{"formula": "Si₈CGe₇", "sg": "C2", "case": "+0.75% (001) biaxial strain", "xc": "AM05", "remark": "doubtful: the gap is so narrow that the bands may be inverted", "hole mass (harmonic mean over directions) [m_e]": 0.198}
{"formula": "ordered Sn₀.₅Ge₀.₅O₂", "sg": "Cmmm", "case": "+3% uniaxial deformation along [001], cell otherwise fixed", "xc": "DFT (PBEsol)", "mean distance to the nearest neighbour [Å]": 1.952, "shortest distance from Sn to its first shell of neighbours [Å]": 2.060, "longest distance from Sn to its first shell of neighbours [Å]": 2.079}
{"formula": "Sc3AlN4", "sg": "C2/m", "xc": "DFT (PBE)", "remark": "doubtful: the gap is so narrow that the bands may be inverted", "hole mass (harmonic mean over directions) [m_e]": 0.401}
{"formula": "PtNiGeSi", "sg": "P2₁/m", "case": "-1.5% (100) biaxial strain", "xc": "DFT (PBEsol)", "density of states within about 0.2 eV of the Fermi level [states/eV per atom]": 0.330}
{"formula": "Si₂CGe", "sg": "P3m1", "case": "shear strain of +1.5% between the [112̄0] and [11̄00] directions", "xc": "DFT (PBE)", "mean distance to the nearest neighbour [Å]": 2.056, "shortest distance from C to its first shell of neighbours [Å]": 1.903, "longest distance from C to its first shell of neighbours [Å]": 2.088}
{"formula": "Si5GeN8", "sg": "Cc", "case": "-1% biaxial strain in the (001) plane", "xc": "DFT (PBEsol)", "mean electron mass [m_e]": 0.52}
{"formula": "MoGa", "sg": "Cmcm", "xc": "PET-MAD-S 1.6 (machine-learned potential)", "volume [Å³/atom]": 14.9}
{"formula": "GdGa₃O₆", "sg": "Cm", "case": "+2.4% (001) biaxial strain", "xc": "DFT (PBE)", "largest spin moment on one atom [μB]": 6.765, "energy relative to the unstrained cell [meV/atom]": 10.14, "mean in-plane stress, positive in tension [GPa]": 5.476}
{"formula": "FeCo₃", "sg": "Pmmm", "case": "+2% axial strain in the [010] direction", "xc": "DFT (PBEsol)", "lattice constant a [Å]": 2.449, "lattice constant b [Å]": 3.544, "lattice constant c [Å]": 4.900, "density [g/cm³]": 9.085, "mean distance to the nearest neighbour [Å]": 2.429, "shortest distance from Fe to its first shell of neighbours [Å]": 2.449}
{"formula": "Ru₂CoNiAl₄", "sg": "R3̄m", "xc": "PET-OMat-S (machine-learned potential)", "energy of formation [eV/atom]": -0.67}
{"formula": "beta-Ge3N4", "sg": "P63/m", "case": "+2.4% biaxial strain in the (0001) plane, other dimensions held", "xc": "PW91", "mean electron mass [m_e]": 0.21}
{"formula": "MoReS₃Se", "sg": "P3m1", "xc": "DFT-LDA", "density of states within about 0.4 eV of the Fermi level [states/eV per atom]": 0.444, "largest spin moment on one atom [μB]": 0.000}
{"formula": "Li3BiS3", "sg": "R3c", "case": "at 20 GPa", "xc": "DFT (PBEsol)", "change in volume [%]": -27.77}
{"formula": "PbSrHfTiO₆", "sg": "F4̄3m", "xc": "MACE-MPA-0 (machine-learned potential)", "remark": "without LO-TO splitting", "top optical phonon [cm-1]": 796}
{"formula": "Ag₅NiSn₂", "sg": "Pmm2", "case": "+2% axial strain in the [100] direction", "xc": "DFT (PBEsol)", "density of states within about 0.2 eV of the Fermi level [states/eV per atom]": 0.353}
{"formula": "ordered Ge₀.₅Si₀.₅O₂", "sg": "I4̄", "case": "+0.75% (110) biaxial strain", "xc": "DFT (PBE)", "energy relative to the unstrained cell [meV/atom]": 0.271, "mean in-plane stress, positive in tension [GPa]": 0.538}